First-principles data

transition-state theory on r2SCAN+rVV10 gives the reaction Hf(MeCp)2Me(OMe) → Hf(MeCp)2(OMe)* + Me* (Hf(MeCp)2Me(OMe) = methoxo(methyl)bis(methylcyclopentadienyl)hafnium) at a full inhibitor layer of aniline (bound by aniline → C6H6N* + ½ H2; 5.4 per nm²), less one molecule per cell, on clean Cu(111) (1.48 nm² periodic slab, gas held at 10 Pa) (remark: not checked against measurements; a lower path may exist; a surface atom is drawn up, over an unknown barrier; from a constrained structure, not a true saddle; with estimated vibrations) a base-10 logarithm of the Arrhenius A factor for reaction from the adsorbed precursor state in s⁻¹ at 250 °C of 11.6 and a log10[k(250 °C)/s⁻¹] for the adsorbed precursor state reacting of -11.2. transition-state theory on r2SCAN+rVV10 gives the reaction Hf(NMe2)4 → Hf(NMe2)3* + NMe2* (Hf(NMe2)4 = tetrakis(dimethylamido)hafnium) at a full inhibitor layer of hexanethiol (bound by HexSH → C6H13S* + ½ H2; 5.7 per nm²), less one molecule per cell, on bare Ru(0001) (1.57 nm² cell, gas at 10 Pa) (remark: not checked against measurements; a structure isn't fully relaxed; from a constrained structure, not a true saddle; with estimated vibrations) a base-10 logarithm of the Arrhenius A factor for reaction from the adsorbed precursor state in s⁻¹ at 250 °C of 8.6 and a log10[k(250 °C)/s⁻¹] for the adsorbed precursor state reacting of -52.2. transition-state theory on r2SCAN+rVV10 gives the reaction HfCp(NMe2)3 → Hf(C5H5)(NMe2)2* + NMe2* (HfCp(NMe2)3 = (cyclopentadienyl)tris(dimethylamido)hafnium) at a full inhibitor layer of butanethiol (bound by BuSH → C4H9* + S* + ½ H2; 2.7 per nm²) on clean W(110) (1.48 nm² periodic slab, gas held at 10 Pa) (remark: not checked against measurements; an unconfirmed saddle; the inhibitors move aside, over an unknown barrier; with estimated vibrations) a base-10 logarithm of the Arrhenius A factor for reaction from the adsorbed precursor state in s⁻¹ at 250 °C of 8.2 and a log10[k(250 °C)/s⁻¹] for the adsorbed precursor state reacting of -12.2. transition-state theory on r2SCAN+rVV10 predicts that the reaction O-H* + RuO4 → O-RuO3(OH)* at a full inhibitor layer of butyltrihydroxysilane (bound by Si(nBu)(OH)3 + H* → SiC4H11O2* + H2O; 2.8 per nm²) on non-crystalline SiO2 with 4.1 surface OH groups per square nanometer (1.45 nm² periodic slab, gas held at 10 Pa) (remark: not checked against measurements; one patch of a glass that a learned potential made; the slab has a lower form; with estimated vibrations) has a base-10 logarithm of the Arrhenius A factor for reaction from the adsorbed precursor state in s⁻¹ at 250 °C of 11.2 and a log10[k(250 °C)/s⁻¹] for the adsorbed precursor state reacting of -1.4. transition-state theory on r2SCAN+rVV10 gives the reaction WF6 → WF5* + F* at a full inhibitor layer of acetic acid (bound by AcOH + OH* → C2H3O2* + H2O; 5.4 per nm²) on non-crystalline Al2O3 with 7.2 surface OH groups per square nanometer (1.11 nm² periodic slab, gas held at 10 Pa) (remark: not checked against measurements; from a constrained structure, not a true saddle; one patch of a glass that a learned potential made; the reference layer relaxed to a lower form; the slab has a lower form; with estimated vibrations) a base-10 logarithm of the Arrhenius A factor for reaction from the adsorbed precursor state in s⁻¹ at 400 °C of 12.9 and a log10[k(400 °C)/s⁻¹] for the adsorbed precursor state reacting of -0.8. transition-state theory on r2SCAN+rVV10 gives the reaction Mo(cht)(CO)3 → Mo(cht)(CO)2* + CO* (Mo(cht)(CO)3 = tricarbonyl(cycloheptatriene)molybdenum) at a full inhibitor layer of butanethiol (bound by BuSH → C4H9S* + ½ H2; 5.9 per nm²) on clean Mo(110) (1.54 nm² periodic slab, gas held at 10 Pa) (remark: not checked against measurements; from a constrained structure, not a true saddle; the inhibitors move aside, over an unknown barrier; the top may be a constrained point on the way into the layer; with estimated vibrations) a base-10 logarithm of the Arrhenius A factor for reaction from the adsorbed precursor state in s⁻¹ at 250 °C of 9.7 and a log10[k(250 °C)/s⁻¹] for the adsorbed precursor state reacting of -46.6. transition-state theory on r2SCAN+rVV10 gives the reaction N-H* + Ru(dmbd)(CO)3 → N-Ru(CO)3(dmbd·H)* (Ru(dmbd)(CO)3 = tricarbonyl(2,3-dimethylbutadiene)ruthenium) on amorphous Si3N4 with 4.3 NH2 and 4.3 NH per nm² (1.16 nm² cell, gas at 10 Pa) (remark: this method missed its lab check on sticking probabilities; a lower path may exist; its edge-sharing tetrahedra may be unusually reactive; one patch of a glass that a learned potential made; the slab has a lower form; with estimated vibrations) a base-10 logarithm of the Arrhenius A factor for reaction from the adsorbed precursor state in s⁻¹ at 250 °C of 13.6 and a log10[k(250 °C)/s⁻¹] for the adsorbed precursor state reacting of -4.1. transition-state theory on r2SCAN+rVV10 gives the reaction Ru(tmm)(CO)3 → Ru(tmm)(CO)2* + CO* (Ru(tmm)(CO)3 = tricarbonyl(trimethylenemethane)ruthenium) at a full inhibitor layer of benzenethiol (bound by PhSH → C6H5S* + ½ H2; 2.8 per nm²) on bare (100) face of TiN (1.78 nm² periodic slab, gas held at 10 Pa) (remark: not checked against measurements; a higher saddle may lie on the way; from a constrained structure, not a true saddle; its electronic state is in doubt; other bonds change too; with estimated vibrations) a base-10 logarithm of the Arrhenius A factor for reaction from the adsorbed precursor state in s⁻¹ at 250 °C of 11.3 and a log10[k(250 °C)/s⁻¹] for the adsorbed precursor state reacting of -0.5. transition-state theory on r2SCAN+rVV10 gives the reaction HfCl4 → HfCl3* + Cl* on non-crystalline HfO2 with 6.7 surface OH groups per square nanometer (1.19 nm² periodic slab, gas held at 10 Pa) (remark: this method missed its lab check on sticking probabilities; one patch of a glass that a learned potential made) a base-10 logarithm of the Arrhenius A factor for reaction from the adsorbed precursor state in s⁻¹ at 250 °C of 12.1 and a log10[k(250 °C)/s⁻¹] for the adsorbed precursor state reacting of 6.2.